Zn2Si2SbAs3 in C2, start: r²SCAN, carriers: holes / G₀W₀@r2SCAN / G0W0 hole effective mass along the lightest direction 0.26 m₀ / one-shot GW effective mass of holes in the heaviest direction 0.46 m₀ / assured G0W0 hole DOS effective mass 0.33 m₀ / G0W0 Fermi surface complexity factor for holes 0.9 / assured Fermi surface complexity factor for holes from G0W0 0.9